DFT results

With DFT-LDA, we obtain for SnVO₄ (I4₁md) (spins up-down-up-down) a largest spin moment on one atom of 0.681 μB and an energy relative to the parallel start of 67.43 meV per V atom. With GGA-PBEsol, we obtain for Mo₂PbSrO₈ (I-4) (on the lattice of CaPbMo2O8) a mean electron effective mass of 1.68 m_e. With GGA-PBEsol, we obtain for NaCoRhF6 (P312) (on the lattice of AgCoRhF6) an onset of strong absorption (10 per μm) of 5.259 eV, a reflectance at 589 nm of 6.245 %, a refractive index at 589 nm of 1.634, an extinction coefficient at 589 nm of 0.183, a refractive index at 193 nm of 1.829 and an extinction coefficient at 193 nm of 0.905. With PET-MAD-S 1.6 (machine-learned potential), we obtain for Al₃Li₇ (C2/m) a formation energy of -0.1 eV/atom. With HSE06+D3, we obtain for Al₄Ga₄Se₇S (P3m1) (+4.5% biaxial strain in the (0001) plane) a calculated band gap of 1.0 eV. With MS0, we obtain for LaAs (lanthanum arsenide) (Pm-3m) a formation energy of -1.3 eV/atom. As measured, LaAs (NaCl structure, Fm-3m) has a formation enthalpy of -73 kcal/mol. Calculations on WTi₃O₈ (Immm) with PET-OMat-S (machine-learned potential) (remark: without LO-TO splitting) yield a highest zone-center phonon frequency of 714 cm-1. With GGA-PBEsol, we obtain for Al₄Y₃GdO₁₂ (Pm) (on the lattice of GdY3Sc4O12) a net magnetic moment of 0.3 μB/atom. With r2SCAN meta-GGA, we obtain for Ba₃V₂O₈ (barium orthovanadate) (R-3m) a hole mass (harmonic mean over directions) of 2.293 m_e. With BEEF-vdW, we obtain for Cd3BeSe4 (R3m) a hole mass (harmonic mean over directions) of 0.239 m_e. Calculations on C₅FeO₅ (C2/c) with HSE06+D3 (remark: doubtful) yield a hole mass (harmonic mean over directions) of 6.812 m_e. Calculations on NiPd₄Ru₄ (I4/mmm) (+2% uniaxial strain along [001]) with AM05 yield a calculated band gap of 0.0 eV. With GGA-PBEsol, we obtain for Co₃Pu (R-3m) (remark: doubtful) a lattice constant a of 4.809 Å, a lattice constant c of 23.95 Å, a density of 13.11 g/cm³, a mean distance to the nearest neighbour of 2.499 Å, a shortest distance from Pu to its first shell of neighbours of 2.776 Å and a longest distance from Pu to its first shell of neighbours of 3.366 Å. When Co3Pu (R-3m) is measured, a = 5.003, c = 24.42 Å (PuNi3 type). With r2SCAN meta-GGA, we obtain for Pb₄CdZn₂STe₆ (Cm) a formation energy of -0.4 eV/atom. Calculations on HfK₂HF₅ (Amm2) (at 16 GPa) with PET-OMat-S (machine-learned potential) yield a volume of 11 Å³/atom. With GFN1-xTB (tight binding), we obtain for 1T-platinum disulfide (P-3m1) (+2.25% shear strain between [11-20] and [0001]) (remark: doubtful: it relaxed to a cell whose proportions differ from the given one's by over 8%) a calculated band gap of 0.0 eV. As measured, unstrained PtS2 (P-3m1) has a band gap of 0.95 eV.